Relaxed structures from a DFT study of a Si vacancy near the interface of HfO2 on Si(001)

They can include metastable forms and reference structures, such as a clean host or a free molecule. Learned potentials proposed many of the starting structures, and made any amorphous part.

A periodic cell (H4Hf39O90Si103, charge +1, net moment 1 μB), relaxed in r2SCAN:
236
Lattice="10.8885 0 0 0 10.8885 0 -0.3885 -0.5417 31.6355" pbc="T T T"
O 1.311 9.296 0.192
O 1.175 4.106 0.299
Si 7.627 8.349 0.394
Si 0.15 10.436 0.416
Si 5.36 10.686 0.442
Si 2.396 3.039 0.548
Si 5.816 4.928 0.737
Si 10.856 5.153 0.664
Si 2.381 8.172 0.712
Si 7.433 3.122 0.767
Si 1.225 1.276 1.686
Si 9.314 9.434 1.717
Si 6.529 1.281 1.888
Si 9.288 3.99 1.938
Si 6.682 6.755 1.905
Si 3.923 9.464 1.887
Si 3.956 4.064 1.95
Si 1.128 6.7 2
Si 2.539 -0.025 3.181
Si 10.706 2.558 3.154
Si 5.265 8.076 3.242
Si 10.61 8.106 3.226
Si 7.998 10.795 3.163
Si 5.207 2.619 3.301
Si 2.567 5.393 3.312
Si 8.035 5.433 3.309
Si 1.146 9.482 4.528
Si 3.864 1.272 4.633
Si 9.34 1.262 4.56
Si 1.149 3.967 4.564
Si 6.616 4.024 4.591
Si 6.651 9.417 4.593
Si 3.909 6.759 4.651
Si 9.359 6.758 4.685
Si 5.274 -0.087 5.929
Si 10.681 -0.086 5.932
Si 7.989 2.653 5.927
Si 2.506 8.128 5.93
Si 2.509 2.644 5.955
Si 5.268 5.367 5.989
Si 10.711 5.359 5.976
Si 7.962 8.044 6.049
Si 1.165 1.273 7.284
Si 6.62 1.303 7.297
Si 3.876 4.021 7.315
Si 9.322 3.992 7.342
Si 1.178 6.744 7.316
Si 3.907 9.452 7.28
Si 9.326 9.464 7.33
Si 6.631 6.606 7.461
Si 2.534 -0.078 8.619
Si 5.201 2.617 8.631
Si 10.741 2.663 8.635
Si 7.98 -0.034 8.679
Si 2.538 5.394 8.685
Si 5.271 8.109 8.655
Si 10.676 8.088 8.667
Si 7.976 5.172 8.923
Si 3.853 1.292 9.997
Si 9.325 1.4 9.986
Si 1.165 4.038 10.039
Si 3.917 6.772 10.009
Si 1.167 9.485 9.976
Si 6.596 9.49 10.026
Si 9.341 6.716 10.058
Si 7.975 3.019 11.12
Si 10.733 0.026 11.338
Si 5.239 -0.001 11.366
Si 2.53 2.67 11.377
Si -0.135 5.437 11.426
Si 7.959 8.11 11.36
Si 2.554 8.181 11.381
Si 5.227 5.498 11.475
Si 6.594 1.587 12.476
Si 9.346 9.531 12.587
Si 3.929 4.014 12.71
Si 9.343 4.099 12.749
Si 1.254 6.802 12.739
Si 1.183 1.34 12.787
Si 6.66 6.76 12.816
Si 3.89 9.525 12.773
Si 7.982 0.162 13.727
Si 10.685 8.184 13.967
Si 5.295 2.721 14.111
Si -0.146 2.753 14.137
Si 2.66 5.455 14.095
Si 5.214 8.132 14.133
Si 2.541 -0.003 14.189
Si 8.009 5.39 14.215
Si 6.685 9.678 15.086
Si 9.232 1.359 15.286
Si 9.462 6.803 15.418
Si 1.123 9.45 15.433
Si 3.971 1.338 15.537
Si 1.303 4.115 15.486
Si 6.597 4.048 15.601
Si 3.941 6.757 15.628
Si 8.096 8.403 16.402
Si 10.319 -0.253 16.549
Si 5.544 0.015 16.737
Si 0.34 5.892 16.714
Si 1.992 7.645 16.65
Si 7.681 2.319 16.789
Si 2.906 2.988 16.874
Si 5.146 5.231 17.097
O 9.165 9.524 17.174
O 6.636 1.129 17.311
O 6.922 7.74 17.263
O 4.016 4.058 17.533
O 4.987 9.92 17.933
O 10.58 0.452 18.009
H 8.381 2.86 17.979
H 2.204 8.057 18.054
O 2.339 2.325 18.249
O 0 5.418 18.215
O 5.749 5.786 18.512
Hf 5.977 8.017 19.036
Hf 9.232 10.243 19.306
O 7.732 8.979 19.386
Hf 1.003 1.412 19.461
O 1.671 10.305 19.524
O 3.913 7.9 19.569
Hf 3.676 10.014 19.697
O 10.576 2.848 19.776
O 8.583 6.154 19.831
O 8.084 0.905 19.873
O 4.336 1.073 19.921
O 5.984 3.027 20.02
Hf 10.119 4.866 19.969
Hf 3.954 3.179 20.232
O 10.121 8.752 20.296
O 2.487 4.564 20.485
Hf 6.84 4.963 20.452
O 5.5 9.731 20.596
O 8.514 3.786 20.666
O 6.526 7.135 20.739
O 10.49 0.388 20.775
Hf 6.249 0.898 20.77
O 2.095 1.981 21.063
O 4.822 5.067 21.051
Hf 3.34 6.625 21.138
Hf 8.392 7.86 21.171
Hf 9.212 2.014 21.385
O 0.351 5.286 21.542
Hf 0.861 9.585 21.474
O 1.526 7.653 21.577
O 2.953 10.078 21.622
O 7.636 9.897 21.875
O 7.31 1.942 22.181
O 4.064 2.879 22.248
Hf 1.663 3.819 22.289
O 4.426 7.679 22.323
O 9.143 6.359 22.41
O 6.907 4.949 22.496
O 5.246 0.462 22.637
O -0.22 2.831 22.558
Hf 3.199 0.864 22.753
O 10.192 8.746 22.847
Hf 5.709 9.117 22.753
O 3.043 5.442 22.934
Hf 0.166 6.774 23.003
Hf 5.027 4.535 23.233
O 7.425 7.971 23.246
O 1.084 -0.234 23.255
O 9.228 0.777 23.396
O 2.044 2.267 23.68
Hf 8.628 9.763 23.721
Hf 7.846 6.017 24.021
Hf 0.214 1.485 24.092
Hf 6.792 1.495 24.098
O 0.868 5.045 24.06
O 1.642 7.734 24.349
O 6.002 3.256 24.409
O 6.683 10.36 24.428
O 3.307 -0.253 24.496
O 5.737 5.999 24.516
O 9.938 6.66 24.839
O 4.979 8.593 24.754
Hf 2.623 5.995 24.955
O 3.674 4.243 25.095
O 8.551 4.423 25.218
Hf 1.664 9.578 25.275
O 0.259 2.863 25.547
O 5.132 1.34 25.591
O 8.874 9.618 25.709
O 0.729 0.4 25.797
O 8.001 1.515 25.769
Hf 10.521 4.804 25.772
O 7.658 7.047 25.847
Hf 4.794 10.276 25.897
Hf 5.681 7.258 26.104
Hf 4.384 2.994 26.415
O 3.666 6.831 26.497
O 1.416 5.658 26.551
Hf 9.416 7.771 26.578
O 0.358 8.708 26.743
O 3.064 9.486 26.789
Hf 7.802 3.289 26.852
O 5.941 4.185 26.909
O 6.237 9.198 27.053
Hf 8.019 -0.136 27.318
Hf 0.485 1.824 27.369
O 2.513 2.692 27.352
O 9.78 3.38 27.364
O 9.899 5.989 27.516
O 4.504 0.321 27.945
O 9.829 0.491 27.877
O 7.104 1.697 28.024
Hf 2.337 6.66 28.126
O 6.123 6.727 28.119
O 8.901 8.893 28.223
O 1.441 0.215 28.561
O 3.681 5.286 28.695
Hf -0.061 9.714 28.699
O 4.736 2.945 28.776
O 7.831 4.32 28.752
Hf 3.132 9.925 28.807
Hf 5.862 4.883 28.893
Hf 10.093 4.62 29.028
O 1.654 8.456 29.012
O 0.536 2.97 29.102
O 6.946 -0.449 29.199
Hf 2.513 3.613 29.167
O 1.204 5.361 29.192
Hf 6.38 8.472 29.182
Hf 5.644 1.159 29.285
O 4.4 8.451 29.261
O 7.482 7.331 30.504
O 10.212 10.206 30.535
O 4.446 -0.031 30.673
O 2.775 2.417 30.755
O 5.364 4.817 30.817
H 7.258 2.234 30.925
O 9.772 5.096 30.931
H 2.638 6.945 31.194
O 6.092 8.999 31.604

A periodic cell (H4Hf39O90Si103, charge +1, net moment 1 μB), relaxed in r2SCAN:
236
Lattice="10.8885 0 0 0 10.8885 0 -0.3885 -0.5417 31.6355" pbc="T T T"
O 1.353 9.383 0.184
O 1.211 4.179 0.303
Si 7.663 8.433 0.409
Si 0.178 10.509 0.411
Si 5.391 10.758 0.455
Si 2.425 3.105 0.562
Si 5.852 5.007 0.733
Si -0.003 5.22 0.663
Si 2.417 8.251 0.702
Si 7.47 3.212 0.754
Si 1.25 1.347 1.692
Si 9.347 9.533 1.73
Si 6.56 1.381 1.877
Si 3.998 4.142 1.949
Si 9.322 4.06 1.945
Si 6.72 6.829 1.906
Si 3.952 9.536 1.891
Si 1.163 6.78 1.986
Si 2.569 0.047 3.183
Si 8.039 0.044 3.156
Si 10.747 2.64 3.164
Si 5.31 8.162 3.239
Si 10.645 8.185 3.213
Si 5.241 2.7 3.31
Si 2.609 5.478 3.299
Si 8.07 5.507 3.31
Si 1.17 9.557 4.525
Si 6.689 9.553 4.545
Si 3.889 1.35 4.635
Si 9.374 1.383 4.6
Si 1.202 4.052 4.554
Si 6.654 4.107 4.603
Si 3.951 6.843 4.648
Si 9.399 6.84 4.668
Si 5.311 -0.002 5.925
Si 10.717 -0.006 5.934
Si 2.535 8.208 5.919
Si 2.541 2.726 5.963
Si 8.028 2.79 5.992
Si 5.31 5.448 5.99
Si 10.763 5.439 5.957
Si 8.006 8.198 5.963
Si 1.167 1.368 7.291
Si 6.664 1.363 7.3
Si 3.927 4.077 7.319
Si 1.226 6.798 7.309
Si 6.668 6.85 7.346
Si 3.909 9.549 7.264
Si 9.371 9.521 7.329
Si 9.372 4.211 7.409
Si 2.562 0.018 8.614
Si 5.227 8.168 8.629
Si 10.773 8.178 8.646
Si 7.998 -0.018 8.677
Si 5.308 2.719 8.661
Si 10.699 2.719 8.652
Si 2.579 5.44 8.681
Si 8.035 5.638 8.856
Si 3.919 1.337 9.986
Si 9.368 1.35 10.017
Si 1.194 4.048 9.996
Si 6.674 4.117 10
Si 3.948 6.783 10.04
Si 1.241 9.522 9.979
Si 6.624 9.457 9.991
Si 7.971 7.867 11.157
Si -0.139 -0.038 11.325
Si 8.009 2.733 11.339
Si 5.236 -0.058 11.383
Si 2.547 2.652 11.41
Si 5.278 5.372 11.39
Si 2.571 8.152 11.352
Si -0.09 5.31 11.481
Si 9.352 9.338 12.442
Si 6.593 1.392 12.618
Si 3.934 3.999 12.731
Si 1.25 6.772 12.709
Si 1.186 1.29 12.78
Si 9.34 4.035 12.791
Si 6.648 6.689 12.761
Si 3.89 9.467 12.783
Si 7.99 -0.073 13.721
Si 10.676 8.118 13.941
Si 5.285 2.663 14.139
Si 2.642 5.368 14.096
Si 5.24 8.06 14.114
Si 2.545 -0.054 14.19
Si -0.12 2.688 14.163
Si 7.991 5.351 14.212
Si 6.684 9.562 15.136
Si 9.231 1.234 15.223
Si 9.467 6.745 15.408
Si 1.113 9.394 15.411
Si 1.294 4.067 15.511
Si 3.962 1.282 15.554
Si 6.605 3.993 15.611
Si 3.933 6.696 15.611
Si 8.109 8.322 16.441
Si 1.995 7.6 16.638
Si 10.327 10.575 16.553
Si 5.551 -0.041 16.741
Si 7.703 2.234 16.74
Si 0.338 5.851 16.721
Si 2.908 2.939 16.885
Si 5.146 5.18 17.105
O 9.178 9.464 17.191
O 6.646 1.074 17.302
O 6.97 7.633 17.326
O 4.024 4 17.54
H 8.47 2.742 17.904
O 4.997 9.872 17.946
O 10.579 0.42 18.001
H 2.194 8.043 18.036
O -0.012 5.408 18.228
O 2.332 2.295 18.261
O 5.717 5.744 18.528
Hf 5.967 7.991 19.045
Hf 9.223 10.226 19.307
O 7.713 8.977 19.398
Hf 0.991 1.392 19.468
O 1.664 10.286 19.533
O 3.9 7.882 19.574
Hf 3.669 9.996 19.707
O 10.57 2.834 19.779
O 8.575 6.143 19.843
O 8.081 0.894 19.876
O 4.337 1.054 19.92
O 5.978 3.011 20.029
Hf 10.111 4.853 19.979
Hf 3.95 3.161 20.237
O 10.109 8.739 20.301
O 2.483 4.549 20.487
Hf 6.83 4.946 20.457
O 5.485 9.711 20.612
O 8.506 3.771 20.667
O 6.515 7.119 20.746
O 10.481 0.372 20.778
Hf 6.248 0.875 20.777
O 2.091 1.965 21.066
O 4.816 5.052 21.064
Hf 3.333 6.611 21.142
Hf 8.382 7.848 21.173
Hf 9.206 2.001 21.388
O 0.347 5.279 21.547
Hf 0.854 9.576 21.48
O 1.52 7.644 21.581
O 2.946 10.068 21.631
O 7.617 9.904 21.881
O 7.303 1.934 22.183
O 4.057 2.869 22.256
Hf 1.658 3.81 22.291
O 4.417 7.667 22.329
O 9.138 6.353 22.416
O 6.904 4.944 22.502
O 5.238 0.454 22.643
O -0.224 2.823 22.558
Hf 3.193 0.858 22.757
O 10.183 8.742 22.848
Hf 5.695 9.111 22.76
O 3.035 5.433 22.938
Hf 0.16 6.769 23.006
Hf 5.022 4.532 23.238
O 7.418 7.97 23.244
O 1.077 -0.241 23.263
O 9.225 0.772 23.393
O 2.037 2.261 23.684
Hf 8.62 9.761 23.719
Hf 7.839 6.017 24.023
Hf 0.208 1.482 24.098
Hf 6.786 1.496 24.1
O 0.863 5.044 24.063
O 6.005 3.261 24.416
O 1.638 7.734 24.351
O 6.679 10.362 24.44
O 3.304 -0.255 24.5
O 5.73 6.003 24.519
O 9.936 6.665 24.842
O 4.974 8.595 24.76
Hf 2.621 5.996 24.954
O 3.67 4.243 25.097
O 8.55 4.429 25.215
Hf 1.663 9.579 25.277
O 0.253 2.865 25.548
O 5.126 1.346 25.587
O 8.88 9.626 25.706
O 0.733 0.404 25.803
O 8.005 1.526 25.763
Hf 10.517 4.808 25.773
O 7.654 7.053 25.849
Hf 4.797 10.282 25.898
Hf 5.678 7.262 26.109
Hf 4.385 3 26.42
O 1.412 5.66 26.548
O 3.662 6.836 26.497
Hf 9.414 7.78 26.578
O 0.361 8.708 26.75
Hf 7.798 3.304 26.848
O 3.068 9.488 26.795
O 5.937 4.206 26.903
O 6.242 9.213 27.053
Hf 8.02 -0.117 27.308
Hf 0.486 1.836 27.372
O 2.512 2.706 27.355
O 9.776 3.39 27.365
O 9.897 5.999 27.517
O 4.5 0.342 27.943
O 9.83 0.502 27.874
O 7.1 1.718 28.011
Hf 2.319 6.671 28.118
O 6.124 6.751 28.13
O 8.9 8.906 28.223
O 1.442 0.229 28.562
O 3.672 5.309 28.697
Hf -0.062 9.73 28.701
O 4.737 2.97 28.778
O 7.828 4.34 28.75
Hf 3.135 9.936 28.804
Hf 5.856 4.905 28.888
Hf 10.084 4.633 29.029
O 1.66 8.469 29.013
O 0.532 2.984 29.106
O 6.956 -0.419 29.191
Hf 2.507 3.635 29.168
O 1.196 5.376 29.19
Hf 6.404 8.502 29.183
Hf 5.643 1.182 29.279
O 4.428 8.504 29.292
O 7.525 7.408 30.524
O 10.22 10.252 30.531
O 4.47 0.031 30.688
O 2.791 2.46 30.764
O 5.378 4.89 30.813
H 7.295 2.32 30.916
O 9.783 5.136 30.931
H 2.677 7.025 31.185
O 6.123 9.071 31.626

A periodic cell (H4Hf39O90Si103, charge +1, net moment 1 μB), relaxed in r2SCAN:
236
Lattice="10.8885 0 0 0 10.8885 0 -0.3885 -0.5417 31.6355" pbc="T T T"
O 1.342 9.319 0.194
O 1.187 4.12 0.305
Si 7.646 8.366 0.394
Si 0.165 10.443 0.409
Si 2.405 3.049 0.548
Si 5.394 10.712 0.459
Si 5.838 4.931 0.733
Si 10.865 5.166 0.659
Si 2.405 8.188 0.714
Si 7.451 3.121 0.777
Si 1.237 1.285 1.683
Si 9.335 9.445 1.723
Si 6.551 1.288 1.92
Si 9.3 4.002 1.937
Si 3.973 4.071 1.945
Si 6.701 6.764 1.898
Si 3.948 9.48 1.891
Si 1.142 6.718 1.995
Si 10.72 2.573 3.149
Si 2.552 -0.014 3.182
Si 5.293 8.088 3.245
Si 10.626 8.122 3.23
Si 8.015 10.789 3.184
Si 5.212 2.627 3.308
Si 2.594 5.415 3.301
Si 8.048 5.442 3.308
Si 1.183 3.969 4.541
Si 1.163 9.495 4.533
Si 3.874 1.274 4.64
Si 9.374 1.264 4.558
Si 6.618 4.043 4.583
Si 6.674 9.401 4.625
Si 3.935 6.779 4.654
Si 9.366 6.774 4.679
Si 5.298 -0.081 5.936
Si 10.69 -0.081 5.948
Si 7.975 2.652 5.912
Si 2.531 8.147 5.935
Si 2.511 2.654 5.957
Si 5.277 5.364 6.003
Si 10.764 5.409 5.952
Si 7.975 8.003 6.107
Si 9.455 3.926 7.189
Si 1.163 1.293 7.286
Si 6.629 1.305 7.303
Si 3.868 4.019 7.308
Si 1.215 6.771 7.33
Si 3.93 9.467 7.284
Si 9.34 9.463 7.343
Si 6.644 6.538 7.525
Si 2.585 -0.02 8.649
Si 5.299 2.726 8.64
Si 7.99 -0.035 8.682
Si 10.728 2.694 8.698
Si 2.568 5.417 8.693
Si 5.272 8.092 8.691
Si 10.731 8.137 8.68
Si 6.708 4.31 9.712
Si 3.918 1.357 10.005
Si 9.343 1.362 10.019
Si 9.401 6.789 10.044
Si 1.221 9.53 9.998
Si 6.604 9.493 10.031
Si 1.197 4.062 10.051
Si 3.904 6.799 10.066
Si 8.016 2.906 11.208
Si -0.131 0.02 11.341
Si 5.345 5.434 11.319
Si 5.244 -0.004 11.376
Si 2.565 2.693 11.395
Si 10.736 5.433 11.411
Si 7.951 8.092 11.355
Si 2.553 8.19 11.385
Si 6.6 1.528 12.54
Si 9.363 9.513 12.578
Si 3.974 4.063 12.691
Si 1.249 6.803 12.737
Si 1.202 1.349 12.788
Si 9.358 4.093 12.768
Si 6.631 6.746 12.796
Si 3.893 9.523 12.787
Si 7.997 0.119 13.751
Si 10.687 8.173 13.965
Si 5.292 2.729 14.108
Si -0.126 2.757 14.146
Si 2.68 5.447 14.075
Si 5.231 8.118 14.128
Si 2.548 -0.002 14.192
Si 8.001 5.394 14.2
Si 6.689 9.656 15.105
Si 9.246 1.351 15.283
Si 9.463 6.793 15.413
Si 1.126 9.446 15.428
Si 3.976 1.341 15.543
Si 1.323 4.125 15.484
Si 6.603 4.047 15.598
Si 3.938 6.759 15.63
Si 8.103 8.387 16.407
Si 10.326 -0.26 16.546
Si 5.554 0.014 16.735
Si 0.344 5.89 16.706
Si 1.992 7.644 16.652
Si 7.689 2.316 16.78
Si 2.913 2.991 16.876
Si 5.149 5.231 17.094
O 9.173 9.515 17.177
O 6.644 1.13 17.311
O 6.941 7.717 17.281
O 4.025 4.054 17.546
O 4.994 9.92 17.937
O 10.583 0.45 18.006
H 8.396 2.855 17.967
H 2.18 8.069 18.056
O -0.004 5.417 18.209
O 2.346 2.334 18.258
O 5.75 5.782 18.515
Hf 5.975 8.017 19.03
Hf 9.231 10.242 19.297
O 7.725 8.986 19.389
Hf 0.999 1.41 19.452
O 1.668 10.304 19.522
O 3.908 7.898 19.564
Hf 3.672 10.01 19.689
O 10.574 2.848 19.774
O 8.58 6.16 19.828
O 8.082 0.904 19.868
O 4.329 1.071 19.919
O 5.976 3.025 20.013
Hf 10.115 4.867 19.956
Hf 3.945 3.178 20.209
O 10.118 8.752 20.289
Hf 6.832 4.965 20.437
O 2.479 4.563 20.477
O 8.506 3.787 20.648
O 5.491 9.731 20.598
O 6.52 7.139 20.738
O 10.486 0.387 20.771
Hf 6.245 0.9 20.76
O 4.815 5.066 21.041
O 2.088 1.978 21.059
Hf 3.334 6.622 21.127
Hf 8.389 7.859 21.163
Hf 9.208 2.018 21.371
O 0.343 5.284 21.534
Hf 0.855 9.584 21.465
O 1.519 7.651 21.572
O 2.947 10.08 21.618
O 7.623 9.901 21.877
O 7.306 1.947 22.168
O 4.057 2.879 22.235
Hf 1.656 3.815 22.277
O 4.417 7.676 22.316
O 9.135 6.356 22.406
O 6.9 4.952 22.484
O 5.245 0.468 22.632
O -0.227 2.829 22.553
Hf 3.2 0.87 22.738
Hf 5.7 9.114 22.741
O 10.178 8.742 22.838
O 3.037 5.437 22.926
Hf 0.157 6.77 22.993
Hf 5.022 4.53 23.218
O 7.416 7.971 23.244
O 1.07 -0.249 23.258
O 9.215 0.777 23.394
O 2.037 2.261 23.672
Hf 8.619 9.761 23.713
Hf 7.834 6.016 24.01
Hf 0.207 1.48 24.082
Hf 6.789 1.496 24.081
O 0.86 5.042 24.051
O 1.634 7.728 24.343
O 6.011 3.259 24.394
O 6.667 10.361 24.432
O 3.302 -0.254 24.484
O 5.722 5.997 24.508
O 4.968 8.587 24.745
O 9.93 6.658 24.832
Hf 2.617 5.986 24.941
O 3.665 4.233 25.086
O 8.542 4.422 25.205
Hf 1.658 9.578 25.252
O 0.247 2.857 25.539
O 5.122 1.347 25.576
O 8.865 9.615 25.701
O 0.725 0.398 25.792
O 7.993 1.513 25.761
Hf 10.509 4.799 25.759
O 7.645 7.038 25.845
Hf 4.801 10.278 25.874
Hf 5.668 7.254 26.096
Hf 4.368 2.988 26.413
O 1.405 5.642 26.537
O 3.654 6.82 26.493
Hf 9.406 7.768 26.566
O 0.35 8.706 26.735
Hf 7.786 3.29 26.835
O 3.065 9.473 26.77
O 5.925 4.188 26.899
O 6.231 9.198 27.045
Hf 8.01 -0.128 27.303
O 2.496 2.691 27.347
Hf 0.472 1.822 27.359
O 9.765 3.375 27.354
O 9.892 5.986 27.508
O 4.494 0.326 27.931
O 9.821 0.484 27.871
O 7.098 1.706 28.015
Hf 2.306 6.643 28.107
O 6.101 6.733 28.12
O 8.89 8.887 28.216
O 1.433 0.208 28.553
O 7.819 4.328 28.741
O 3.661 5.289 28.702
Hf -0.071 9.708 28.684
O 4.72 2.948 28.766
Hf 3.122 9.913 28.763
Hf 5.846 4.884 28.88
Hf 10.07 4.614 29.017
O 1.653 8.443 28.994
O 0.517 2.963 29.099
O 6.948 -0.439 29.183
Hf 2.494 3.61 29.162
O 1.183 5.351 29.185
Hf 6.397 8.482 29.169
Hf 5.634 1.161 29.272
O 4.426 8.505 29.299
O 7.498 7.351 30.505
O 10.215 10.194 30.53
O 4.498 0.028 30.712
O 2.771 2.421 30.751
O 5.379 4.812 30.814
H 7.278 2.218 30.942
O 9.772 5.096 30.928
H 2.657 6.957 31.196
O 6.123 9.023 31.629

A periodic cell (H4Hf39O90Si103, charge +2), relaxed in r2SCAN:
236
Lattice="10.8885 0 0 0 10.8885 0 -0.3885 -0.5417 31.6355" pbc="T T T"
O 6.559 9.647 0.048
O 1.371 9.377 0.181
O 1.223 4.172 0.324
Si 7.678 8.44 0.416
Si 0.192 10.497 0.401
Si 5.446 10.796 0.495
Si 2.435 3.094 0.564
Si 5.873 4.996 0.73
Si 0.007 5.212 0.664
Si 2.447 8.253 0.689
Si 7.499 3.209 0.764
Si 1.26 1.333 1.69
Si 9.372 9.521 1.733
Si 6.603 1.395 1.922
Si 4.022 4.128 1.944
Si 6.724 6.827 1.907
Si 3.974 9.546 1.884
Si 9.339 4.053 1.961
Si 1.189 6.779 1.972
Si 2.587 0.043 3.181
Si 8.07 0.031 3.163
Si 10.768 2.623 3.166
Si 5.312 8.165 3.237
Si 10.672 8.177 3.206
Si 5.26 2.703 3.326
Si 2.631 5.469 3.285
Si 8.081 5.507 3.307
Si 1.231 4.037 4.538
Si 1.187 9.548 4.522
Si 6.696 9.553 4.537
Si 3.904 1.345 4.638
Si 9.393 1.364 4.605
Si 6.671 4.113 4.606
Si 3.962 6.831 4.65
Si 9.418 6.837 4.654
Si 5.324 -0.005 5.927
Si 10.757 -0.007 5.937
Si 10.778 5.417 5.918
Si 2.55 8.215 5.923
Si 8.013 8.191 5.935
Si 2.565 2.724 5.965
Si 8.033 2.767 5.973
Si 5.327 5.446 5.995
Si 1.194 1.365 7.3
Si 6.671 1.367 7.304
Si 3.947 4.078 7.325
Si 1.246 6.741 7.292
Si 6.689 6.862 7.339
Si 3.931 9.54 7.275
Si 9.336 9.537 7.309
Si 9.409 4.162 7.359
Si -0.023 8.266 8.509
Si 2.584 0.018 8.616
Si 5.254 8.168 8.643
Si 8.003 0.002 8.693
Si 5.328 2.73 8.669
Si 10.726 2.715 8.656
Si 2.602 5.431 8.699
Si 8.071 5.572 8.744
Si 3.93 1.351 10.002
Si 9.383 1.364 10.021
Si 1.198 4.057 10.013
Si 6.712 4.136 10.01
Si 3.965 6.79 10.045
Si 1.248 9.523 10.01
Si 6.627 9.482 10.009
Si -0.129 -0.01 11.338
Si 7.955 7.99 11.272
Si 5.237 -0.037 11.401
Si 2.56 2.671 11.419
Si 8.027 2.745 11.35
Si 5.307 5.394 11.392
Si 2.583 8.147 11.365
Si -0.116 5.341 11.46
Si 9.375 9.404 12.507
Si 6.595 1.417 12.626
Si 3.951 4.021 12.732
Si 1.239 6.779 12.709
Si 1.203 1.311 12.792
Si 9.351 4.05 12.799
Si 6.653 6.707 12.792
Si 3.891 9.481 12.791
Si 7.987 -0.024 13.762
Si 10.69 8.133 13.964
Si 5.289 2.685 14.148
Si 2.645 5.385 14.094
Si 5.234 8.083 14.132
Si 2.55 -0.041 14.201
Si -0.113 2.706 14.171
Si 8.001 5.362 14.225
Si 6.683 9.582 15.147
Si 9.238 1.272 15.254
Si 9.47 6.759 15.419
Si 1.122 9.409 15.43
Si 1.302 4.082 15.51
Si 3.967 1.298 15.555
Si 6.608 4.01 15.621
Si 3.928 6.709 15.617
Si 8.103 8.333 16.45
Si 10.326 10.587 16.561
Si 0.342 5.861 16.728
Si 1.997 7.613 16.653
Si 5.547 -0.025 16.753
Si 7.7 2.259 16.769
Si 2.904 2.948 16.888
Si 5.141 5.192 17.109
O 9.176 9.473 17.187
O 6.643 1.091 17.307
O 6.953 7.643 17.317
O 4.019 4.011 17.53
H 8.451 2.771 17.939
O 4.984 9.883 17.942
O 10.572 0.428 18.006
H 2.201 8.049 18.051
O -0.012 5.405 18.226
O 2.325 2.295 18.255
O 5.711 5.754 18.528
Hf 5.959 7.992 19.054
Hf 9.219 10.227 19.31
O 7.71 8.976 19.391
Hf 0.986 1.393 19.473
O 1.653 10.283 19.527
O 3.891 7.878 19.569
Hf 3.656 9.992 19.707
O 10.563 2.833 19.776
O 8.565 6.141 19.833
O 8.074 0.893 19.871
O 4.33 1.048 19.921
O 5.973 3.012 20.015
Hf 10.1 4.851 19.977
Hf 3.949 3.156 20.245
O 10.105 8.734 20.294
O 2.476 4.54 20.485
Hf 6.823 4.942 20.458
O 5.478 9.7 20.602
O 8.499 3.77 20.667
O 6.51 7.119 20.75
O 10.474 0.37 20.779
Hf 6.242 0.862 20.774
O 2.087 1.96 21.067
O 4.808 5.046 21.062
Hf 3.319 6.601 21.137
Hf 8.38 7.844 21.171
Hf 9.195 1.999 21.387
O 0.338 5.273 21.541
Hf 0.843 9.566 21.476
O 1.508 7.637 21.577
O 2.934 10.064 21.628
O 7.605 9.901 21.877
O 7.29 1.931 22.174
O 4.061 2.855 22.259
Hf 1.644 3.803 22.289
O 4.403 7.66 22.321
O 9.124 6.343 22.407
O 6.894 4.938 22.498
O 5.232 0.44 22.638
O -0.235 2.817 22.556
Hf 3.189 0.853 22.754
O 10.163 8.731 22.837
Hf 5.685 9.096 22.753
O 3.026 5.421 22.933
Hf 0.145 6.76 23.001
Hf 5.015 4.521 23.238
O 7.41 7.967 23.245
O 1.058 -0.264 23.268
O 9.209 0.769 23.389
O 2.025 2.249 23.679
Hf 8.607 9.755 23.715
Hf 7.823 6.012 24.019
Hf 0.196 1.471 24.093
Hf 6.776 1.494 24.09
O 0.848 5.033 24.055
O 1.622 7.718 24.345
O 6.02 3.263 24.417
O 6.66 10.357 24.447
O 3.291 -0.266 24.492
O 5.711 5.998 24.512
O 4.96 8.581 24.748
O 9.917 6.656 24.835
Hf 2.607 5.978 24.944
O 3.658 4.225 25.091
O 8.535 4.422 25.203
Hf 1.644 9.57 25.252
O 0.234 2.852 25.543
O 5.106 1.348 25.566
O 8.866 9.615 25.701
O 0.721 0.394 25.8
O 7.993 1.518 25.755
Hf 10.496 4.793 25.763
O 7.632 7.035 25.855
Hf 4.802 10.277 25.872
Hf 5.655 7.251 26.106
Hf 4.36 2.986 26.423
O 1.392 5.629 26.535
O 3.64 6.813 26.497
Hf 9.395 7.766 26.57
O 0.345 8.698 26.741
Hf 7.77 3.303 26.831
O 3.065 9.455 26.765
O 5.908 4.206 26.899
O 6.224 9.203 27.046
Hf 8.006 -0.113 27.293
Hf 0.465 1.826 27.365
O 2.485 2.696 27.353
O 9.75 3.377 27.357
O 9.884 5.986 27.511
O 4.478 0.341 27.924
O 9.816 0.485 27.871
O 7.089 1.723 27.999
Hf 2.271 6.636 28.1
O 6.079 6.755 28.137
O 8.881 8.889 28.219
O 1.425 0.21 28.554
O 7.805 4.345 28.74
O 3.639 5.302 28.711
Hf -0.083 9.712 28.686
Hf 3.106 9.909 28.732
O 4.711 2.966 28.77
Hf 5.828 4.9 28.878
Hf 10.048 4.614 29.022
O 1.649 8.44 28.991
O 0.503 2.965 29.107
O 6.954 -0.414 29.171
Hf 2.479 3.619 29.166
O 1.161 5.353 29.191
Hf 6.414 8.509 29.171
Hf 5.623 1.175 29.262
O 4.456 8.588 29.361
O 7.519 7.413 30.532
O 10.216 10.23 30.529
O 4.565 0.131 30.767
O 2.779 2.447 30.762
O 5.381 4.873 30.815
H 7.341 2.299 30.939
O 9.769 5.105 30.94
H 2.706 7.026 31.175
